| Formula | Symmetry | Method | Absorptive part of the interband relative permittivity at 0.5 eV | Absorptive part of the interband relative permittivity at 0.75 eV | Absorptive part of the interband relative permittivity at 1 eV | Absorptive part of the interband relative permittivity at 1.25 eV | Absorptive part of the interband relative permittivity at 1.5 eV | Absorptive part of the interband relative permittivity at 2 eV |
|---|---|---|---|---|---|---|---|---|
| GaRh₄La₂Ge₃ | P4̄m2, tetragonal | r²SCAN | 63 | 56 | 41 | 24 | 18 | 14 |